{"formula": "Ca-Ti co-doped wurtzite Al0.67Sc0.33N with 4.17% Ca and 4.17% Ti on the cation sites", "case": "fully relaxed, single Al28Sc16Ti2Ca2N48 SQS", "xc": "DFT (LDA)", "ε11^S (static, ⊥ c)": 10.34, "low-frequency dielectric constant for E ∥ c, clamped cell": 14.75}
{"formula": "atomic hydrogen on the bare germanium (100) surface with p(2×2) tilted dimers", "case": "0.78 adsorbates per nm²", "xc": "r2SCAN+rVV10", "remark": "this method missed its lab check", "adsorption energy (negative if bound) [eV]": -2.77, "ΔE_ads relative to ½ H2(g) [eV]": -0.44}
{"formula": "Mo(110), with half a layer of O in threefold hollows (2×1)", "case": "C atom (bonded to 2 H, C and S) of intact adsorbed BuSH, coverage 0.89 per nm²", "xc": "RPBE ΔSCF on r2SCAN+rVV10 geometries", "remark": "its lab check passed, but had no case like this; at best metastable, as a reacted form is lower", "C 1s core-electron binding energy (CEBE) from EF on a scale anchored to one measured line [eV]": 285.26}
{"formula": "amorphous InGaZnO_x (In/Ga/Zn molar ratio 2/1/1)", "case": "In atom (bonded to 6 O at 2.05 to 2.45 Å), sample 3, generated by quenching, no defect introduced", "xc": "r2SCAN with semicore states", "remark": "such values missed their lab check, which had only other elements; a learned potential made the glass", "¹¹⁵In NQCC (C_Q) [MHz]": 343}
{"formula": "HfAl2O5 with an amorphous structure", "case": "one He atom", "xc": "transition-state theory on rev-vdW-DF2 on r2SCAN+rVV10 geometries", "remark": "not checked against measurements; a learned potential made the glass; uncertain by an order of magnitude or more; a real film may be far more permeable", "decadic logarithm of the gas permeability coefficient in mol/(m s Pa), low-concentration limit, 25 °C, median of 5 model cells": -42.7, "decadic logarithm of the gas permeability coefficient in mol/(m s Pa), low-concentration limit, 200 °C, median of 5 model cells": -31.8, "decadic logarithm of the gas permeability coefficient in mol/(m s Pa), low-concentration limit, 400 °C, median of 5 model cells": -26.4}
{"formula": "AlHF* → AlF* + H* on Ir(111)", "xc": "RPBE//rev-vdW-DF2", "remark": "this method puts whole depositions too far uphill; a bond is so stretched that an adsorbate may be little more than its pieces", "energy change of the surface reaction, each species adsorbed on its own [eV]": 0.09}
{"formula": "a-Si3N4 surface bearing 4.3 NH2 groups and 4.3 NH groups per nm²", "case": "tricarbonyl(trimethylenemethane)ruthenium adsorbed on a full inhibitor layer of dichlorodimethylsilane (bound by SiMe2Cl2 + H* → SiC2H6Cl* + HCl; 2.6 per nm²), less one molecule per cell,, in-plane cell area 1.16 nm²", "xc": "transition-state theory on HSE06-D3(BJ)//r2SCAN+rVV10", "remark": "not checked against measurements; one patch of a glass that a learned potential made; the slab has a lower form; with estimated vibrations", "Arrhenius activation energy of molecular desorption at 250 °C [eV]": 0.51, "log10 of the rate constant for non-dissociative desorption in s⁻¹ at 150 °C": 11.5, "log10 of the rate constant for non-dissociative desorption in s⁻¹ at 250 °C": 12.7}
{"formula": "hydrogen transfer to the surface (Si3H8* → SiH3SiH2SiH2* + H*) on tetragonal MoSi2(112) with Si termination and an initial Si adatom density of 16.9 nm⁻²", "case": "slab cell with a surface area of 1.24 nm²", "xc": "harmonic transition-state theory on r2SCAN+rVV10//rev-vdW-DF2", "remark": "the same calculation in rev-vdW-DF2 missed its lab check on clean surfaces' barriers; the surface itself rearranges; the layer rearranges into a lower form than its reference; the layer has a lower arrangement that the search missed; counts from the reactant's rearranged layer", "log10 kf(200 °C) in s⁻¹": 6.3, "log10 kf(300 °C) in s⁻¹": 7.3, "log10 kf(400 °C) in s⁻¹": 7.9, "log10 of the reverse rate constant in s⁻¹ at 300 °C, per site at unit coverages": -5.3}
{"formula": "zinc blende cadmium monosulfide", "sg": "#216", "case": "interstitial B atom (B_{i}), under the most favourable growth conditions for the dopant, Δμ_B = -0.1 eV relative to the elemental phase", "xc": "r2SCAN with HSE06 band edges", "remark": "a lower state may be missing; an unsure finite-size correction; not checked against measurements", "defect formation energy of the +3 charge state for EF at the valence band edge [eV]": -1.12, "defect formation energy at mid-gap [eV]": 2.04}
{"formula": "low-density a-InGaZnO4 (ρ = 4.75 g/cm³)", "case": "In atom (bonded to 5 O; 3.79 Å from the defect) at interstitial H (charge -1; as H on metal; nearest metals In at 1.7 Å, In at 3.0 Å, Ga at 3.2 Å, In at 3.3 Å and Zn at 3.6 Å)", "xc": "DFT-r2SCAN", "remark": "not checked against measurements; a learned potential made the glass; usually not the lowest form at this charge; without the cell's charged background, about 0.2 eV higher per unit of positive charge; with the core hole its sign may differ", "initial-state In 1s core-level shift (CLS) from the mean In binding energy in the defect-free film [eV]": -0.47, "In 1s BE shift (initial state only, same atom, defective minus pristine) [eV]": -0.20}
{"formula": "monoclinic hafnium(IV) oxide", "case": "vacant Hf site paired with a vacant O site (VHf–VO), charge -1, spin 1/2, on the O site with 3 Hf at a mean 2.08 Å, about C1 symmetry, nucleus: O with 3 Hf at 2.04 to 2.11 Å, 2.55 Å from the atom with the most spin", "xc": "PBEsol on HSE06 geometries", "remark": "this charge is never the stable one; the sign means little, as η is near 1", "nuclear quadrupole coupling constant of ¹⁷O [MHz]": -0.71}
{"formula": "alpha-quartz silicon(IV) oxide", "sg": "#154", "case": "vanadium-on-Si substitution, charge 0, spin 1/2, about C2 symmetry, nucleus: V with 4 O at 1.76 to 1.77 Å, part of the defect and with the most spin", "xc": "DFT-HSE06", "spin-up minus spin-down electron count in the atom's Voronoi cell [electrons]": 0.921, "Ns↑ − Ns↓ in the atom's PAW sphere [electrons]": 0.006, "p-orbital spin population in the atom's PAW sphere [electrons]": 0.004, "Nd↑ − Nd↓ in the atom's PAW sphere [electrons]": 0.918}
{"formula": "V2AlC", "sg": "P63/mmc", "case": "H migration by the interstitial mechanism, no tunneling, in the slowest direction, along [001]", "xc": "RPBE + harmonic transition-state theory on rescaled r2SCAN geometries and vibrations", "remark": "not checked against measurements", "log₁₀[D(100 °C)/(m² s⁻¹)]": -33.8, "log₁₀[D(400 °C)/(m² s⁻¹)]": -20.9, "log₁₀[D(800 °C)/(m² s⁻¹)]": -15.0, "effective activation energy of diffusivity, −kB d(ln D)/d(1/T), at 400 °C [eV]": 2.13, "log10 of the diffusion pre-exponential factor D0 (m²/s) at 400 °C": -5.0}
{"formula": "CH3C on HfN(100) with mixed Hf/N termination", "case": "slab cell with a surface area of 1.03 nm²", "xc": "RPBE//rev-vdW-DF2", "remark": "not checked against measurements; the program warned about an electronic state", "average formation energy per adsorbate at a coverage of 1.0 nm⁻², relative to gas-phase CH4 and H2 [eV]": 3.48, "average formation energy per adsorbate at a coverage of 1.9 nm⁻², relative to gas-phase CH4 and H2 [eV]": 3.49, "average formation energy per adsorbate at a coverage of 2.9 nm⁻², relative to gas-phase CH4 and H2 [eV]": 3.49, "average formation energy per adsorbate at a coverage of 3.9 nm⁻², relative to gas-phase CH4 and H2 [eV]": 3.48, "average formation energy per adsorbate at a coverage of 4.9 nm⁻², relative to gas-phase CH4 and H2 [eV]": 3.57, "average formation energy per adsorbate at a coverage of 5.8 nm⁻², relative to gas-phase CH4 and H2 [eV]": 3.62}
{"formula": "hydroxylated alpha-Al2O3 (0001) carrying 15.3 × 10¹⁴ bridging OH/cm²", "case": "band of the O-H stretch of OH bonded to two Al (the lower in wavenumber of 2 such; 4 modes per cell) at the reacting site before the step O-H* + HfI4 → O-HfI3* + HI, 1.4 nm² per periodic cell", "xc": "rev-vdW-DF2", "mean bond distance of the stretching bonds [Å]": 0.972}
{"formula": "gallium mononitride (GaN)", "case": "Ir-on-Ga substitution (IrGa), charge state +2, free-carrier scattering neglected, defect concentration 1 × 10²⁰ cm⁻³, directionally averaged", "xc": "r2SCAN + T-matrix and Boltzmann transport", "remark": "this method missed its lab check on dopants that give free carriers; the defect's scattering is probably a little low", "phonon thermal conductivity at 200 K [W m⁻¹ K⁻¹]": 117, "phonon thermal conductivity at 400 K [W m⁻¹ K⁻¹]": 69.0, "phonon thermal conductivity at 600 K [W m⁻¹ K⁻¹]": 51.8}